{"formula": "NaCoN", "sg": "Cmcm", "xc": "r2SCAN", "volume [Å³ per atom]": 18.1}
{"formula": "monoclinic Li2ZrS3", "sg": "#12", "xc": "PBE", "volume [Å³ per atom]": 18.2}
{"formula": "MnFeW2O8", "sg": "P2/c", "xc": "r2SCAN+U", "volume [Å³ per atom]": 11.4}
{"formula": "Sr2CrMn2As2O2", "sg": "I4/mmm", "xc": "r2SCAN", "volume [Å³ per atom]": 17.6}
{"formula": "monoclinic Mn2TaVO6", "sg": "#7", "xc": "r2SCAN", "volume [Å³ per atom]": 11.0}
{"formula": "tetragonal EuGaHF4", "sg": "#129", "xc": "r2SCAN+rVV10", "volume [Å³ per atom]": 14.6}
{"formula": "cubic Tl2PtF6", "sg": "#225", "xc": "r2SCAN", "volume [Å³ per atom]": 17.5}
{"formula": "Ti4B5O", "sg": "Cmcm", "xc": "r2SCAN", "volume [Å³ per atom]": 9.1}
{"formula": "monoclinic LiCr2F6", "sg": "#7", "xc": "r2SCAN+U", "volume [Å³ per atom]": 11.3}
{"formula": "tetragonal NiMnSbO6", "sg": "#102", "xc": "r2SCAN", "volume [Å³ per atom]": 10.1}
{"formula": "hexagonal PbCuF3", "sg": "#173", "xc": "r2SCAN+rVV10", "volume [Å³ per atom]": 14.5}
{"formula": "triclinic Mn3Os", "sg": "#1", "xc": "r2SCAN", "volume [Å³ per atom]": 14.5}